Calculated properties

NiAs-type NiBi by DFT-r2SCAN => mass density 11.56 g/cc, cohesive energy per atom 3.44 eV atom⁻¹, density of states at the Fermi level 0.63 per eV per atom
1T-HfSe2 (P-3m1) by rev-vdW-DF2 => mass density 7.48 g/cc, decomposition energy (negative if stable) -164 meV atom⁻¹ [experimental value: density 7.46 g/cm³]
orthorhombic ThPd (#62) by DFT-r2SCAN => mass density 11.51 g/cc, decomposition energy (negative if stable) -35 meV atom⁻¹, cohesive energy per atom 5.79 eV atom⁻¹, density of states at the Fermi level 0.83 per eV per atom
orthorhombic BeB2C2 (#59) by DFT-r2SCAN => mass density 2.33 g/cc, decomposition energy (negative if stable) 12 meV atom⁻¹, cohesive energy per atom 6.41 eV atom⁻¹